formula & space group & system & functional & result \\
\hline
ordered AgGa$_{0.5}$Al$_{0.5}$Te$_2$ & I$\bar{4}$, #82 & - & DD-RSH-CAM with spin-orbit coupling & calculated excess of the least direct gap over the band gap by DD-RSH-CAM 0.00 eV \\
MoCuO$_4$-III & - & - & r2SCAN, with HSE06's ε∞ & highest vibration at Γ, with the longitudinal shift 939 cm⁻¹ \\
PdTeCl2 & P-1 & (001) surface & r2SCAN+rVV10 & ionization energy 7.0 eV \\
Al$_2$SrS$_4$ & Cccm, #66 & - & DFT-r2SCAN & shear modulus 25 GPa; Young's modulus 63 GPa \\